At the DFT-PBEsol level, a substitutional Zn impurity at the Cu site (Zn_Cu) in BaCu2Al3 in Cmcm (1 out of 8) shows a density of states within about 0.4 eV of the Fermi level of 0.277 states/eV per atom.